Y3CuO in P4/mbm was studied in DFT-r2SCAN, where its cell volume per atom equals 20.4 Å³ per atom.
Fe8MnPd4Pt3 in P4mm (at the lattice parameters of MnFe8Co3Pd4) was studied in DFT-HSE06, where its DOS near EF (about ±0.4 eV) equals 0.341 states/eV per atom, its spin polarisation in the vicinity of the Fermi level equals -50.03 % and its largest atomic spin magnetic moment equals 3.646 μB.
Within mBEEF, BaGe3O4 in P-62c (+1.6% isotropic strain within the (10-10) plane) is found to have a computed smallest valence-to-conduction band gap at the same k-point of 2.788 eV.
Within DFT-PBEsol, AgBaSn6 in P4/mmm is found to have a DOS near EF (about ±0.2 eV) of 0.443 states/eV per atom.
Within DFT-PBEsol, Fe8Hf3Ti in R3m (+0.75% isotropic strain within the (10-10) plane) (remark: doubtful) is found to have an ε⊥ (normal to the (10-10) plane) of -0.602 %.
TiNiB in P-3m1 was studied in DFT-r2SCAN, where its cell volume per atom equals 11.0 Å³ per atom.
Within PET-OMat-S (machine-learned potential), Ag3SiTe4 in I-42m is found to have a stiffness matrix element C44 of 13.84 GPa, a Poisson's ratio (Hill) of 0.387, a longitudinal sound velocity vl (polycrystalline) of 3.102 km s⁻¹, an aggregate shear-wave velocity VS of 1.332 km s⁻¹ and a Debye temperature from elastic constants of 142.4 K.
Within DFT-HSE06, C2CuNa in P4/mmm is found to have a computed smallest valence-to-conduction band gap at the same k-point of 2.344 eV and a median of the optical transition energies of 6.633 eV.
LiPd5 in Cmmm (at the lattice parameters of Pd5Cu) was studied in DFT-r2SCAN, where its DOS near EF (about ±0.2 eV) equals 1.086 states/eV per atom.
AsS (arsenic monosulfide) in C2/c (under an applied pressure of 3 GPa) was studied in TASK, where its computed smallest valence-to-conduction band gap at the same k-point equals 2.119 eV.
BaBrO6Rh in P312 was studied in MACE-MPA-0 (machine-learned potential), where its stiffness matrix element C11 equals 84.35 GPa, its stiffness matrix element C12 equals 75.04 GPa, its stiffness matrix element C13 equals 31.55 GPa, its stiffness matrix element C33 equals 104.4 GPa and its stiffness matrix element C44 equals 22.21 GPa.
Within DFT-r2SCAN, HgSeSn in R3m is found to have a ΔHf of -0.17 eV/atom.
Ga3Nb2 in P-1 was studied in r²SCAN-L, where its ΔHf equals -0.24 eV/atom.
Al3CoIrNiZr3 in P-6 was studied in DFT-HSE06 (remark: doubtful: it includes the strain energy of another functional's geometry), where its ΔHf equals -0.76 eV/atom.
GeSiTi in P2/c (-4.5% isotropic strain within the (010) plane) was studied in DFT-r2SCAN, where its DOS near EF (about ±0.4 eV) equals 0.358 states/eV per atom, its energy relative to the unstrained structure equals 65.37 meV/atom and its average in-plane normal stress (+ tensile, − compressive) equals -17.14 GPa.
CaPO3 in R-3 was studied in r²SCAN+D3(BJ), where its cell volume per atom equals 10.1 Å³ per atom.
Ga2Pd3SnSr3 in Ima2 was studied in SevenNet-l3i5 (machine-learned potential), where its ΔHf equals -0.66 eV/atom.
Within DFT-HSE06, BiTaO4 in I41/amd is found to have a ΔHf of -2.13 eV/atom.
RuGaF6 in R-3 was studied in r²SCAN+D3(BJ), where its ΔHf equals -2.35 eV/atom.
Sb2SiZr6 in P-62m was studied in DFT-PBEsol, where its stiffness matrix element C33 equals 192.1 GPa, its stiffness matrix element C44 equals 73.72 GPa, its Poisson's ratio (Hill) equals 0.280, its longitudinal sound velocity vl (polycrystalline) equals 5.454 km s⁻¹, its aggregate shear-wave velocity VS equals 3.016 km s⁻¹ and its Debye temperature from elastic constants equals 362.2 K.
wurtz-stannite Cu2MgSe4Si (+1.5% isotropic strain within the (010) plane) was studied in DFT-PBEsol, where its energy relative to the unstrained structure equals 3.066 meV/atom and its average in-plane normal stress (+ tensile, − compressive) equals 1.569 GPa.
Within MACE-MPA-0 (machine-learned potential), AgTi7 in Fm-3m is found to have a lowest q = 0 optical phonon frequency ν_opt (minus sign if imaginary) of 42.39 1/cm.
Within vdW-DF-cx, Ag2Ni5Sn in I4/mmm (at the lattice parameters of Ni5Cu2Sn) is found to have a computed band gap Eg of 0.00 eV.
Within DFT-r2SCAN, Mg3Ni6TaV2 in Cmmm is found to have a ΔHf of -0.12 eV/atom.